Calculated properties

formula & space group & system & theory & remark & ΔEf [eV] \\
\hline
Ta-W compound Ta5W2 & R-3m, rhombohedral & neutral W_Ta (next to 7 Ta and 1 W), supercell of 28 atoms, under tungsten-rich conditions & r2SCAN+SOC & doubtful: it includes the strain energy of another functional's geometry & -0.32 \\